{"compound": "monoclinic ZrSn2S2Se4", "space_group": "C2/m", "method": "rVV10", "formation enthalpy [eV/atom]": -0.7}